First-principles data

Q: What does DFT (r2SCAN) give for Ca2Ir4ZnSn3 in P-4m2?
A: The density ρ is 10.26 g/cm^3, the average nearest-neighbor distance ⟨dNN⟩ is 2.738 angstrom, the a-axis length is 4.320 angstrom, the lattice constant c is 11.02 angstrom and the average first-shell bond length around the Sn site is 2.606 angstrom.

Task: estimate the DFT (r2SCAN) result for IrAlCoCu in P3m1.
Answer: density ρ 11.10 g/cm^3, average nearest-neighbor distance ⟨dNN⟩ 2.514 angstrom, a-axis length 2.689 angstrom, lattice constant c 8.166 angstrom and mean Al-site bond distance (CN = 12) 2.601 angstrom

Task: estimate the DFT (r2SCAN) result for WHf3O8 in Immm.
Answer: density ρ 9.635 g/cm^3, average nearest-neighbor distance ⟨dNN⟩ 2.041 angstrom, a-axis length 6.334 angstrom, b 6.751 angstrom, lattice constant c 6.830 angstrom and mean Hf-site bond distance (CN = 6) 2.078 angstrom

Task: estimate the DFT (PBEsol) result for CrPdNi2 in F222.
Answer: density ρ 9.666 g/cm^3, average nearest-neighbor distance ⟨dNN⟩ 2.542 angstrom, a-axis length 5.083 angstrom, b 5.088 angstrom, lattice constant c 7.329 angstrom and mean Pd-site bond distance (CN = 12) 2.559 angstrom